Computed values

According to GGA-PBEsol, InPdCu2Sn8 (I4/mmm) has an atomic volume of 23.8 Å^3/atom. At the r2SCAN+SOC level, InAl3SbAs3 (P3m1) (+3% biaxial strain in the (10-10) plane, other dimensions held) shows a strain energy of 21.45 meV atom⁻¹ and an average in-plane stress (tensile positive) of 4.160 GPa. At the SevenNet-0 (machine-learned potential) level, Li2Zn2PSb (R3m) shows a minimum optical phonon frequency ω_min at the Γ point (imaginary modes negative) of 60.58 1/cm. Experiment gives Ba2GeO4 (orthorhombic, Pnma) a refractive index of 1.83 (at 589 nm, least principal value). At the HSE06+BSE level, barium orthogermanate (I4/mmm) shows an E_B of the lowest-lying direct exciton of 0.555 eV, an optical gap (lowest bright exciton) of 4.047 eV and a BSE refractive index at 589 nm of 2.118. At the SevenNet-l3i5 (machine-learned potential) level, Sc3Ni2Hg (P4/mmm) (remark: without LO-TO splitting) shows a highest phonon wavenumber at q = 0 (without LO–TO splitting) of 253 1/cm. At the LDA level, Sn2AlNbO6 (Pmm2) (remark: doubtful) shows a conduction-band effective mass of 0.88 m_e. According to MACE-MPA-0 (machine-learned potential), CdIn4P4Se (R3m) has a minimum optical phonon frequency ω_min at the Γ point (imaginary modes negative) of 30.20 1/cm. According to r²SCAN, IrCo2Ga3 (P4/mmm) has a magnetic moment of 0.20 Bohr magnetons per atom.